Formula, Symmetry, Theory, Remark, Result
K2PBr5, C2, DFT (r2SCAN), -, density 2.617 g/cm^3; mean NN distance 2.679 Å; unit-cell parameter a 13.79 Å; b-axis lattice constant 6.118 Å; cell length c 8.970 Å; conventional-cell β 121.5 deg
SrCa3Zn6Ga2, R3m, DFT (r2SCAN), without LO-TO splitting, highest Γ-point phonon frequency 199 cm^-1